We ran HSE on S_O–Sn_Si in α-quartz silica (remark: S_O–Sn_Si(+3) may not be converged; S_O(+2) may not be converged; the host may rearrange around S_O(+2)) and found that its pairing energy (Fermi level at the valence band maximum, energy released on pairing) is 2.73 eV.

We ran r²SCAN on Si_Hf–Y_Hf in m-hafnium oxide (remark: some electrons of Si_Hf–Y_Hf(-3) may be the host's own; some electrons of Si_Hf(-2) may be the host's own) and found that its pairing energy (Si_Hf′′ + Y_Hf′ → (Si_Hf-Y_Hf)′′′, energy released on pairing) is -0.15 eV.

We ran HSE on Zr_Al–N_i in aluminum nitride and found that its pairing energy (Zr_Al^• + N_i^• → (Zr_Al-N_i)^••, energy released on pairing) is -0.58 eV, its pairing energy (Zr_Al^• + N_i^× → (Zr_Al-N_i)^•, energy released on pairing) is 0.90 eV, its pairing energy (Zr_Al^• + N_i′ → (Zr_Al-N_i)^×, energy released on pairing) is 1.72 eV and its pairing energy (Zr_Al′ + N_i′ → (Zr_Al-N_i)′′, energy released on pairing) is 2.83 eV.

We ran r²SCAN on a vacancy of N next to a vacancy of Si in beta-Si3N4 (space group P63/m) (remark: v_Si can rearrange into a lower defect) and found that its pairing energy (V_N^•• + V_Si^× → (V_N-V_Si)^••, energy released on pairing) is 3.97 eV, its pairing energy (V_N^• + V_Si^× → (V_N-V_Si)^•, energy released on pairing) is 3.69 eV, its pairing energy (V_N^• + V_Si′ → (V_N-V_Si)^×, energy released on pairing) is 3.91 eV, its pairing energy (V_N^• + V_Si′′ → (V_N-V_Si)′, energy released on pairing) is 4.04 eV and its pairing energy (V_N′ + V_Si′′ → (V_N-V_Si)′′′, energy released on pairing) is 5.40 eV.

We ran HSE on Ca_Zr–V_O in m-zirconia and found that its pairing energy (Fermi level in the middle of the gap, energy released on pairing) is 1.45 eV and its pairing energy (Fermi level at the conduction band minimum, energy released on pairing) is -0.18 eV.

We ran HSE on As_N–Li_Ga in gallium nitride (remark: As_N–Li_Ga can rearrange into a lower defect) and found that its pairing energy (As_N^• + Li_Ga^× → (As_N-Li_Ga)^•, energy released on pairing) is 2.91 eV, its pairing energy (As_N^× + Li_Ga^× → (As_N-Li_Ga)^×, energy released on pairing) is 2.20 eV, its pairing energy (As_N^× + Li_Ga′ → (As_N-Li_Ga)′, energy released on pairing) is 1.46 eV and its pairing energy (As_N^× + Li_Ga′′ → (As_N-Li_Ga)′′, energy released on pairing) is 0.49 eV.

When Al on Hf's site next to Sc on Hf's site in HfZrO4 (space group Pc) (an ordered alloy) is calculated with PBE0 (remark: the host may rearrange around Al_Hf–Sc_Hf(0)), the pairing energy (Al_Hf^× + Sc_Hf^× → (Al_Hf-Sc_Hf)^×, energy released on pairing) is 1.34 eV.

When a pair made of a substitutional vanadium impurity at the Si site and a C vacancy in 4H-silicon carbide (space group P6_3mc) is calculated with HSE, the pairing energy (Fermi level at the valence band maximum, energy released on pairing) is -0.42 eV, the pairing energy (Fermi level in the middle of the gap, energy released on pairing) is 2.01 eV, the pairing energy (Fermi level at the conduction band minimum, energy released on pairing) is 2.34 eV and the pairing energy (neutral pair from neutral constituents, energy released on pairing) is 2.28 eV.

We ran HSE on N_O–V_La in hexagonal lanthanum oxide (space group P-3m1) (remark: the host may rearrange around N_O(+3); N_O(+3) may not be converged; the host may rearrange around v_La(-1)) and found that its pairing energy (N_O^••• + V_La′ → (N_O-V_La)^••, energy released on pairing) is 4.56 eV.

We ran HSE on Ga_Zn–N_O in zinc oxide and found that its pairing energy (Ga_Zn^• + N_O^× → (Ga_Zn-N_O)^•, energy released on pairing) is 0.15 eV and its pairing energy (Ga_Zn^• + N_O′ → (Ga_Zn-N_O)^×, energy released on pairing) is 0.98 eV.

When Y on Al's site next to interstitial O in α-Al2O3 (space group R-3c) is calculated with PBE0 (remark: Y_Al–O_i(-2) is lower with its parts further apart), the pairing energy (Y_Al^× + O_i′′ → (Y_Al-O_i)′′, energy released on pairing) is 0.87 eV.